{"compound": "MnFePtGa", "space_group": "F-43m", "system": "(110) surface, 6.3 Å film", "method": "PBE", "vacuum work function [eV]": 4.68}
{"compound": "alpha-MoSi2", "space_group": "I4/mmm", "system": "(110) surface, 9.1 Å film", "method": "PBE", "vacuum work function [eV]": 4.19, "measured": "MoSi2 (I4/mmm): work function 4.73 eV"}
{"compound": "GaAl2(100) slab", "space_group": "C2/m, no. 12", "system": "t_film = 14.1 Å", "method": "PBEsol", "vacuum work function [eV]": 4.18}
{"compound": "TaNb3N4", "space_group": "Imm2", "system": "(100) surface, 5.9 Å film", "method": "PBE", "vacuum work function [eV]": 3.85}
{"compound": "TiVMnFe(110) slab", "space_group": "P4mm, no. 99", "system": "t_film = 8.1 Å", "method": "PBEsol", "remark": "doubtful", "vacuum work function [eV]": 4.65}
{"compound": "TiWN(11-20) slab", "space_group": "P3m1, no. 156", "system": "t_film = 7.5 Å", "method": "LDA", "vacuum work function [eV]": 3.37}
{"compound": "PdNi4(100) slab", "space_group": "C2/m, no. 12", "system": "t_film = 10.8 Å", "method": "r²SCAN", "vacuum work function [eV]": 4.61}
{"compound": "RuO2", "space_group": "Pa-3", "system": "(001) surface, 4.8 Å film", "method": "PBEsol", "vacuum work function [eV]": 5.18, "measured": "RuO2 (P42/mnm): work function 5.1 eV"}